Calculated properties

With HSE06, we obtain for CsAgBr2 (001) (Cmcm) (terminated by CsAgBr2 over CsAgBr2, from the bulk band edges) an E_vac − E_VBM of 5.91 eV.
Calculations on Cu2ZnSnS4 (210) (Pmn21) (terminated by Cu2ZnSnS4 over Cu2ZnSnS4, from the bulk band edges) with r2SCAN yield an E_vac − E_VBM of 5.38 eV. Experimentally, Cu2ZnSnS4 (I-4) has an ionisation energy of 5.28 eV (single crystal, XPS).
Calculations on CeB2O4Cl (010) (P-1) (terminated by Cl over Ce, O and O, from the bulk band edges) with r2SCAN+U yield an E_vac − E_VBM of 5.79 eV.
With HSE06, we obtain for MgZnZrO4 (001) (Imma) (terminated by Zr2O4 over Zn, from the bulk band edges) an E_vac − E_VBM of 6.83 eV.